Calculated properties

Calculations on an unsupported nanowire of diameter 1.06 nm with its axis along [001], made of TiSi (titanium monosilicide) (Pnma, #62) (wire stoichiometry Ti₁₅Si₁₅, 30 atoms in the 1D unit cell) with r²SCAN (remark: magnetic here, unlike the bulk, perhaps spuriously) yield an average bond length change upon relaxation from the ideal cut of 0.1 % and a maximum wire width measured from nucleus to nucleus of 10.3 Å.